1. hydroxylated α-cristobalite SiO2(101) (single silanols, 4.9 OH/nm²), band of the O-H stretch of weakly hydrogen-bonded OH bonded to Si (the lower in wavenumber of 2 such; 2 modes per cell) at the reacting site before the step Mo(CO)6 → Mo(CO)5* + CO, cell covering 1.6 square nanometres: rev-vdW-DF2 (remark: not checked against measurements) IR intensity per cell with the field normal to the surface 32 km/mol